rev-vdW-DF2//r²SCAN+rVV10 gives the reaction O-SiHMe(OEt)* + O3 → O-SiH(OEt)(OOOMe)* (oxidant's insertion; following O-H* + SiHMe(OEt)2 → O-SiHMe(OEt)* + EtOH; the grafted Si is bonded to one O of the surface) on low-cristobalite SiO₂(101) with 4.9 single silanol groups per square nanometre (surface supercell of 1.63 nm²) (remark: not checked against measurements; a lower path may exist; one determinant describes ozone poorly) an activation barrier (from the adsorbed state) of 0.81 eV, a transition-state energy (relative to the separated reactants) of 0.59 eV, a reverse barrier of 3.21 eV and an overall barrier (largest rise from any state to a later one) of 0.81 eV.
HSE06-D3(BJ)//r²SCAN+rVV10 predicts that the reaction AsH3(g) + Cl* → AsH2* + HCl(g) (exchange with a surface group; the two bonds swap partners) at a surface Ge atom on Ge(001)-(2×1):Cl (surface supercell of 2.56 nm²) (remark: not checked against measurements; a higher saddle may lie on the way; the saddle covers only a later part of the step) has an activation barrier (from the adsorbed state) of 0.54 eV, a transition-state energy (relative to the separated reactants) of 0.34 eV and an overall barrier (largest rise from any state to a later one, desorption included) of 0.54 eV.